First-principles data

Compound  Space group  System  Functional  Remark  Result
monoclinic HfO2  P21/c  Sn_Hf-Lu_Hf pair, charge 0, spin 1/2, about C1 symmetry, nucleus: Hf with 7 O at 2.00 to 2.32 Å, 2.15 Å from the atom with the most spin  r2SCAN on HSE06 geometries  -  integrated spin magnetization in the atom's Voronoi volume -0.013 electrons
amorphous In-Zn oxide (In:Zn = 5:1)  -  O atom (bonded to 4 In at 2.19 to 2.25 Å), defect-free, quenched sample 7  LAK on r2SCAN geometries  such values missed their lab check; a learned potential made the glass  C_Q (e²qQ/h) of ¹⁷O 1.73 MHz
amorphous multicomponent oxide with In, Ga and Zn cations in a mole ratio of 1:3:6  -  In atom (bonded to 5 O; 3.78 Å from the defect) at interstitial H (charge -1; as H on metal; nearest metals Ga at 1.6 Å, Ga at 2.0 Å, Ga at 2.9 Å, In at 3.0 Å and Zn at 3.3 Å)  r2SCAN  such values missed their lab check, which had only other elements; a learned potential made the glass; usually not the lowest form at this charge  ¹¹⁵In nuclear quadrupole coupling constant (C_Q) -149 MHz; quadrupolar asymmetry 0.52
wurtzite BeO  -  H_i-H_i pair, charge 0, C3v symmetry, local vibrational mode: the 2nd highest of 3, mainly a rattling of the whole H2 molecule, 2-fold degenerate  r2SCAN  -  vibrational frequency in the harmonic approximation 1495 cm-1; harmonic vibrational frequency of the doubly deuterated defect (both H → D) 1106 cm-1
CoCp(CO)2 adsorbed on hydroxylated wurtzite ZnO(0001), with 5.6 bridging OH per nm²  -  coverage 0.92 per nm², intact  RPBE-D3//r2SCAN+rVV10  not checked against measurements; the slab has an unscreened polarization field; a bond of the surface opens  adsorption energy E_ads (negative = exothermic) -1.56 eV
H3PO4-mediated Si–O bond cleavage of Si(OH)3-OH in water  -  6 further explicit waters, etchant at 1 mol/L, associative path  LC-ωPBE-D3(BJ)/SMD//B3LYP-D4  this method missed its lab check  ΔG of the product complex vs. separated reactants (25 °C) 16.6 kJ/mol
C diffusion along the Σ13 (431)[-111] symmetric tilt grain boundary in fcc Cu  -  -  RPBE  the same calculation in r2SCAN missed its lab check  activation enthalpy of diffusion in the [-111] direction, including any defect formation enthalpy 0.70 eV; activation enthalpy of diffusion in the [2-57] direction, including any defect formation enthalpy 0.99 eV; activation energy difference relative to bulk diffusion, along the easiest direction -0.35 eV; ΔQ + E_seg for the direction of lowest activation energy, with ΔQ = Qgb − Q_bulk -0.96 eV
Si vacancy decorated with H near the interface of a SiO2 overlayer on the polar faces of 4H-SiC  -  0.7 Å into the 4H-SiC from interface 1, the Si face, (0001), of 4H-SiC against SiO2  HSE06  one site in one model; a metastable level; the passivant doesn't stay bonded at the defect; the defect moves or rebonds away from this site; includes a wider rearrangement of the stack; its depth differs with its charge; this method missed its lab check  position of the +3/+2 charge transition level relative to the valence-band maximum of 4H-SiC 1.14 eV
amorphous SiO2 surface model (OH coverage = 4.1 nm⁻²)  -  band of the N-C stretch of CH2 bonded to C and N (mixed with the N-C stretch of CH3 bonded to N; 2 modes per cell) at the reacting site after the step O-H* + O-Hf(NEtMe)3* → (O)2Hf(NEtMe)2* + HNEtMe (earlier: Hf(NEtMe)4 binds at O-H and loses NEtMe as HNEtMe), 1.5 nm² cell  PBEsol  not checked against measurements; one small patch, and a learned potential made the glass; the product may have lower forms; rough, from few k-points  IR intensity per cell summed over both in-plane directions 100 km/mol
zinc-blende GaAs  -  Sn_Ga-O_As pair, charge +1, spin 1/2, about C3v symmetry, nucleus: Ga with 4 As at 2.45 to 2.46 Å, 8.11 Å from the atom with the most spin, mean of 3 alike  PBEsol on HSE06 geometries  this charge is never the stable one  integrated spin magnetization in the atom's Voronoi volume 0.006 electrons
o-Hf0.5Zr0.5O2 (Pca2₁, polar) with 1.56% of O sites vacant and uncompensated  -  clamped to the polar phase's (111) plane at 0% biaxial strain, in its own lowest orientation, one quasi-random Hf16Zr16O63 cell  LDA  not checked against measurements  energy relative to the polar o-phase (Pca2_1) film 0.0 meV per formula unit
diamond cubic Si  Fd-3m  Re_i defect, charge 0, spin 1/2, about D2 symmetry, nucleus: Si with 4 Si at 2.35 to 2.39 Å and 1 Re at 2.72 Å, 2.72 Å from the atom with the most spin, mean of 2 alike, the higher in axial coupling's size of 2 such  r2SCAN on HSE06 geometries  -  integrated spin magnetization in the atom's Voronoi volume 0.005 electrons
gaseous CoS2  -  name: cobalt disulfide  G0W0@ωB97X-D3(BJ)//ωB97X-D3(BJ)  not checked against measurements; a ground state's spin is unsure  ionization energy of occupied level 1, counted from the highest, degenerate levels grouped 9.4 eV; ionization energy of occupied level 2, counted from the highest, degenerate levels grouped 9.8 eV; ionization energy of occupied level 3, counted from the highest, degenerate levels grouped 10.1 eV; ionization energy of occupied level 4, counted from the highest, degenerate levels grouped 10.4 eV; ionization energy of occupied level 5, counted from the highest, degenerate levels grouped 10.6 eV; ionization energy of occupied level 6, counted from the highest, degenerate levels grouped 10.7 eV
Ge(100)-(2×1):H with one H per dimer atom  -  etch step (*Ge)2(*GeH)Ge• + CF4(g) → (*Ge)2(*GeH)GeF + CF3(g) (the dangling bond taking F from CF4), 1.28 nm² cell  rev-vdW-DF2//r2SCAN+rVV10  r2SCAN+rVV10 missed its lab check on barriers; semilocal DFT tends to lower or remove radicals' barriers  barrier height ΔE‡ above the adsorbed pre-reaction complex 1.30 eV; ETS (relative to separated reactants) 1.14 eV; backward barrier from the surface-bound products 0.54 eV; ΔE_overall (maximum of later-state minus earlier-state energy, incl. desorption) 1.30 eV
Al(CH3)3Cl* → Al(CH3)3* + Cl* on θ-CuAl2(101) (Al/Cu-terminated)  -  -  harmonic transition-state theory on RPBE//rev-vdW-DF2  only an estimate, as no saddle converged  decadic logarithm of the forward rate coefficient in s⁻¹ at 200 °C 12.5; decadic logarithm of the forward rate coefficient in s⁻¹ at 300 °C 12.7; decadic logarithm of the forward rate coefficient in s⁻¹ at 400 °C 12.8; log10 of the reverse rate constant in s⁻¹ at 300 °C, per site at unit coverages 11.9
amorphous gallium zinc oxide with an atomic Ga:Zn ratio of 1:2  -  O atom (bonded to 1 Ga and 3 Zn at 1.92 to 2.07 Å), defect-free, quenched sample 6  r2SCAN with semicore states  such values missed their lab check; a learned potential made the glass  C_Q (e²qQ/h) of ¹⁷O -2.16 MHz
amorphous indium gallium oxide with an atomic In:Ga ratio of 3:1  -  Ga atom (bonded to 5 O; to 4 O without the defect; 3.78 Å from the defect) at an O vacancy (charge 0; the missing O was bonded to 3 In and 1 Ga; nearest metals In at 1.5 Å, In at 2.4 Å, Ga at 2.5 Å, In at 2.6 Å and In at 2.8 Å)  LAK on r2SCAN geometries  such values missed their lab check; a learned potential made the glass; it may ionize in a larger cell; includes a lasting rearrangement of the glass  ⁷¹Ga quadrupole coupling C_Q (eQV_zz/h) 21.4 MHz
amorphous multicomponent oxide with In, Ga and Zn cations in a mole ratio of 4:1:1  -  O atom (bonded to 2 In and 1 Ga; 3.02 Å from the defect) at an O vacancy holding two H (charge +2; as one H on metal and a hydroxyl; the missing O was bonded to 3 In and 1 Zn; nearest metals In at 2.1 Å, In at 2.3 Å, Zn at 2.3 Å, In at 2.6 Å and Ga at 3.3 Å)  r2SCAN  such values missed their lab check; a learned potential made the glass  C_Q (e²qQ/h) of ¹⁷O 4.79 MHz; quadrupolar asymmetry 0.30
additional O atom in a-Ni60Nb40  -  in one cell, at the most stable site, with nearby atoms Nb 2.07, Nb 2.07, Nb 2.10, Nb 2.27, Nb 2.45 Å away  r2SCAN  a learned potential made the glass  Bader charge on O -1.30 e; approximate partial molar volume of oxygen (per atom) 5.4 Å³; max. displacement u_max of the host atoms (reached by Nb) 0.40 Å
Al(C2H5)Cl2 adsorbed on Al-terminated NiAl(100)  -  -  RPBE//rev-vdW-DF2  the same calculation in rev-vdW-DF2 missed its lab check on binding energies  harmonic Gibbs free energy of adsorption at 10 Pa and 200 °C -0.34 eV; harmonic Gibbs free energy of adsorption at 10 Pa and 300 °C -0.07 eV; harmonic Gibbs free energy of adsorption at 10 Pa and 400 °C 0.20 eV
MoF6(ads) → MoF5(ads) + F(ads) on Mo(110) at an Al precoverage of 14.3 nm⁻²  -  1.12 nm² cell  rev-vdW-DF2  this method missed its lab check on clean surfaces' barriers; the saddle is mainly another motion than the bond's breaking  transition-state energy relative to the gas-phase reactant -3.29 eV
Ir  Fm-3m  randomly placed Zn atoms on Ir sites, 12.0 per 100 lattice sites  PBEsol  -  root-mean-square displacement of atoms from their ideal lattice positions 0.02 Å; largest principal strain against the equal-volume perfect lattice in any cell, good to 2 points 0.1 %
pristine GaN(10-10)  -  ordered monolayer of the sulfonic acid C6H6O3S (R-SO3H → RSO3* + H*, R = phenyl, H* on a surface anion), 2.43 molecules per nm², 2 per cell  r2SCAN+rVV10 on rev-vdW-DF2 geometries  this kind of calculation missed its lab check; such changes were mostly too negative  ΔWF upon coating (vacuum-level offset, band bending not included) -0.56 eV
amorphous phase of InGaZnO4 (3 K/ps quench)  -  O vacancy holding one H (charge 0; as H on metal; the missing O was bonded to 3 Ga; nearest metals Ga at 1.7 Å, Ga at 1.9 Å, Ga at 2.2 Å, Ga at 3.0 Å and Zn at 3.4 Å)  HSE06 on r2SCAN geometries  not checked against measurements; a learned potential made the glass; this form is never the stable one in HSE06  RMS field spread σB of the whole In, Ga and H EPR hyperfine pattern about its center of gravity 65.9 mT; standard deviation of the full EPR spectrum due to In, Ga and H hyperfine splittings excluding the largest-contributing nucleus 31.2 mT; fractional spin participation ratio in a supercell of approximately 170 atoms 0.054
Ti(CH3CH(CH3)O)4 adsorbed on Si/Ti-terminated C54-TiSi2(131) (axes a < b < c)  -  -  rev-vdW-DF2  -  closest Ti(ads)–Si(surf) contact 2.72 Å; shortest Ti_ads–Ti_surf distance 3.11 Å; closest O(ads)–Ti(surf) contact 1.91 Å; largest C-C bond length inside the adsorbate 1.53 Å; longest Ti–O bond in the adsorbed species 2.16 Å; longest C–O bond in the adsorbed species 1.46 Å
the reaction Hf(CH3O)(MeCp)(CH3)* → Hf(MeCp)(CH3)* + CH3O* on Si-terminated HfSi(210) (axes b < c < a)  -  -  harmonic transition-state theory on optB88-vdW//rev-vdW-DF2  the same calculation in rev-vdW-DF2 missed its lab check on barriers  decadic logarithm of the forward rate coefficient in s⁻¹ at 200 °C -1.1; decadic logarithm of the forward rate coefficient in s⁻¹ at 300 °C 1.3; decadic logarithm of the forward rate coefficient in s⁻¹ at 400 °C 3.0; log10 of the reverse rate constant in s⁻¹ at 300 °C, per site at unit coverages 5.7
amorphous indium zinc oxide with an atomic In:Zn ratio of 1:1  -  In atom (bonded to 5 O; 2.74 Å from the defect) at interstitial H (charge +1; as a hydroxyl; nearest metals In at 2.4 Å, Zn at 2.4 Å, In at 2.7 Å, Zn at 2.7 Å and In at 2.7 Å)  LAK on r2SCAN geometries  such values missed their lab check, which had only other elements; a learned potential made the glass  ¹¹⁵In nuclear quadrupole coupling constant (C_Q) 198 MHz
isolated W adatom at the B-type step (triangular microfacet) on Mg(0001)  -  -  r2SCAN+rVV10  the adatom is metastable, as it's lower once it enters or rearranges the surface; functionals disagree on its spin  nearest-neighbor Mg distance at the step foot 2.75 Å; absolute Hirshfeld spin magnetic moment at the base of the step 3.70 Bohr magnetons
amorphous indium gallium oxide with an atomic In:Ga ratio of 1:1  -  O atom (bonded to 1 In and 2 Ga; 2.58 Å from the defect) at an O vacancy holding two H (charge +2; as one H on metal and a hydroxyl; the missing O was bonded to 3 Ga; nearest metals Ga at 1.9 Å, Ga at 2.0 Å, Ga at 2.4 Å, In at 3.3 Å and Ga at 3.3 Å)  r2SCAN  not checked against measurements; a learned potential made the glass; without the cell's charged background, about 0.2 eV higher per unit of positive charge; with the core hole its sign may differ  initial-state O 1s core-level binding energy shift relative to the O average in the defect-free film 0.63 eV; ΔEB(O 1s, initial state) with respect to the same site in the defect-free cell 0.13 eV
aqueous cleavage of the Al-O bond of [Al(OH)3-OSi(OH)3]⁻ (a cluster model of a silicate of Al) by H2O2 (keeping its O-O bond)  -  3 further explicit waters, etchant at 1 mol/L, a path on which the metal first binds the new group  ωB97M-V/SMD//B3LYP-D4  this method missed its lab check; includes the metal's uptake of water; the metal may hold too few waters; forms with a further bridge, which can be much lower, were left out  ΔG‡(TS1) vs. separated reactants (Al–O formation + H transfer, 25 °C) 53.1 kJ/mol
V_O + N near the interface of a-ZrO2 on a-Al2O3  -  0.1 Å into the amorphous Al2O3 from interface 1  HSE06  one site in one model; this method missed its lab check  isotropic HFCC (14N) of the atom with the largest spin population, charge state 0 26.0 MHz
TaC  Fm-3m  Na_i defect  PBEsol on r2SCAN geometries  not checked against measurements  Na defect formation energy (reference: elemental bulk Na) 11.31 eV